Computed values

Q: What does r2SCAN give for LiGaSeS (I212121)?
A: The mass density is 3.611 g/cc, the avg. NN distance rNN is 2.360 Å, the lattice parameter along the a axis is 5.657 Å, the cell length b is 5.787 Å, the cell parameter along the c axis is 10.54 Å and the avg. distance from S to its 4 NNs is 2.372 Å.

Q: What does r2SCAN give for Mg4BeSSe4 (R3m)?
A: The mass density is 3.182 g/cc, the avg. NN distance rNN is 2.433 Å, the lattice parameter along the a axis is 4.045 Å, the cell parameter along the c axis is 50.18 Å and the average Mg-site bond length (4 nearest neighbors) is 2.519 Å.

Q: What does r2SCAN give for Cd5Se4Te (C2/m)?
A: The mass density is 6.942 g/cc, the avg. NN distance rNN is 2.794 Å, the lattice parameter along the a axis is 13.57 Å, the cell length b is 4.066 Å, the cell parameter along the c axis is 10.03 Å and the cell angle beta (conventional cell) is 119.6 deg.

Q: What does PBEsol give for ScPSe3 (P21/m)?
A: The mass density is 4.654 g/cc, the avg. NN distance rNN is 2.548 Å, the lattice parameter along the a axis is 6.971 Å, the cell length b is 3.732 Å, the cell parameter along the c axis is 8.945 Å and the cell angle beta (conventional cell) is 106.4 deg.

Task: estimate the r2SCAN result for CoCuAl (P4/nmm).
Answer: mass density 6.936 g/cc, avg. NN distance rNN 2.478 Å, lattice parameter along the a axis 2.920 Å, cell parameter along the c axis 8.393 Å and average Co-site bond length (14 nearest neighbors) 2.638 Å

Task: estimate the r2SCAN result for L12 InMg3 (Pm-3m).
Answer: mass density 3.506 g/cc, avg. NN distance rNN 3.156 Å, lattice parameter along the a axis 4.463 Å and average Mg-site bond length (12 nearest neighbors) 3.156 Å

Task: estimate the r2SCAN result for intermetallic CrMo2Co6Zn3 (Cmmm).
Answer: mass density 9.385 g/cc, avg. NN distance rNN 2.481 Å, lattice parameter along the a axis 3.735 Å, cell length b 11.22 Å, cell parameter along the c axis 6.699 Å and average Co-site bond length (12 nearest neighbors) 2.555 Å

Q: What does r2SCAN give for Co2FeSi (Fm-3m) (+0.75% biaxial strain in the (001) plane)?
A: The mass density is 7.573 g/cc, the avg. NN distance rNN is 2.431 Å, the shortest Si–neighbor distance in the first coordination shell is 2.431 Å, the maximum first-shell bond length around silicon is 2.431 Å and the (001) out-of-plane strain is -0.719 %.